DFT results

Calculations on CB4Cl6O [No. 160] with r²SCAN+D3(BJ) (remark: doubtful: the result may have an error that comes from the set-up or the analysis) yield a hole mass (harmonic mean over directions) of 6.166 m_e.

With LDA, we obtain for an atomically thin sheet of ordered GeSe0.5Te0.5 (uniaxial strain εxx = +3%, x ∥ shortest lattice vector) a hole mass (harmonic mean over directions) of 0.088 m_e, an energy relative to the unstrained cell of 4.886 meV/atom and a uniaxial stress, positive in tension of 1.282 N/m.

With PBEsol, we obtain for ordered Hf0.5Ti1.5SiC3 [No. 156] ([11-20] axis strained uniaxially by +0.8%) (remark: doubtful) a hole mass (harmonic mean over directions) of 2.028 m_e.

With r²SCAN+rVV10, we obtain for dimagnesium tricarbide (Mg2C3) [No. 58] (external pressure of 6 GPa) a hole mass (harmonic mean over directions) of 1.175 m_e and a median energy of the optical transitions of 5.184 eV.

Calculations on InAl3As2P2 [Pm] with PBEsol yield a hole mass (harmonic mean over directions) of 0.253 m_e.

Calculations on GeO2 [P21/c] with r2SCAN (remark: doubtful) yield a hole mass (harmonic mean over directions) of 6.942 m_e.

Experimentally, TiO2 (anatase, I41/amd) has a hole mass of 0.8 m_e (298 K). Calculations on ramsdellite TiO2 [Pnma] with r2SCAN yield a hole mass (harmonic mean over directions) of 1.944 m_e.

With TASK, we obtain for NaCuCdS2 [P3m1] (remark: doubtful) a hole mass (harmonic mean over directions) of 0.475 m_e.

With GLLB-SC, we obtain for monoclinic benzene (C6H6) (remark: doubtful) a hole mass (harmonic mean over directions) of 3.086 m_e.

With LDA, we obtain for PbInAsSe [No. 160] (remark: doubtful: the gap is so narrow that the bands may be inverted) a hole mass (harmonic mean over directions) of 0.474 m_e.

Calculations on PbGe3O8 [No. 12] ([010] axis strained uniaxially by +1.6%) with r2SCAN yield a hole mass (harmonic mean over directions) of 1.445 m_e, an energy relative to the unstrained cell of 2.731 meV/atom and a uniaxial stress, positive in tension of 5.384 GPa.

With PBEsol, we obtain for SrYAgSe3 [No. 63] a hole mass (harmonic mean over directions) of 0.361 m_e.